Computed values

[PBEsol] TiSi2O6 (C2, #5): mass density = 2.502 g/cc, mean NN distance = 1.647 Å, length of lattice vector a = 9.405 Å, b lattice parameter = 4.964 Å, length of lattice vector c = 5.688 Å, cell angle beta (conventional cell) = 91.40 degrees
[PBEsol] tantalum diboride (P63/mmc, #194): mass density = 11.64 g/cc, mean NN distance = 1.951 Å, length of lattice vector a = 3.032 Å, length of lattice vector c = 14.51 Å, average of the 10 shortest interatomic distances from the Ta site = 2.401 Å; vs observed: TaB2 (P6/mmm): density 12.58 g/cm³
[PBEsol] TiNiSi (P-62m, #189): mass density = 5.792 g/cc, mean NN distance = 2.375 Å, length of lattice vector a = 6.104 Å, length of lattice vector c = 3.589 Å, average of the 4 shortest interatomic distances from the Si site = 2.344 Å
[PBE] Co2Al13Ge (Amm2): mass density = 3.617 g/cc, mean NN distance = 2.628 Å, length of lattice vector a = 9.639 Å, b lattice parameter = 5.412 Å, length of lattice vector c = 9.526 Å, average of the 12 shortest interatomic distances from the Ge site = 2.887 Å
[PBEsol] Ge5C (P2/m, #10): mass density = 5.506 g/cc, mean NN distance = 2.178 Å, length of lattice vector a = 6.507 Å, b lattice parameter = 3.753 Å, length of lattice vector c = 9.267 Å, cell angle beta (conventional cell) = 90.08 degrees
[PBE] MgSiN2 (P3m1): mass density = 3.011 g/cc, mean NN distance = 1.793 Å, length of lattice vector a = 3.108 Å, length of lattice vector c = 5.299 Å, avg. 1NN shell distance (Si site) = 1.646 Å; vs observed: MgSiN2 (Pna21): density 3.12 g/cm³ (X-ray density, X-ray powder diffraction)
[PBEsol] VFe2 (P-3m1, #164): mass density = 8.161 g/cc, mean NN distance = 2.430 Å, length of lattice vector a = 2.487 Å, length of lattice vector c = 6.178 Å, average of the 12 shortest interatomic distances from the Fe site = 2.485 Å
[PBEsol] Nb4C3N (Pm-3m, #221): mass density = 8.048 g/cc, mean NN distance = 2.216 Å, length of lattice vector a = 4.431 Å, average of the 6 shortest interatomic distances from the Nb site = 2.216 Å